Computed values

Task: estimate the vdW-DF-C09 result for In2GaAlO6 (P-6m2, #187).
Answer: theoretical minimum vertical band gap 1.892 eV